{"compound": "trigonal Mg3Y3RhAgCu", "space_group": "P3", "method": "GGA-PBEsol", "average DOS within approximately ±0.4 eV of the Fermi level [states/eV per atom]": 0.760}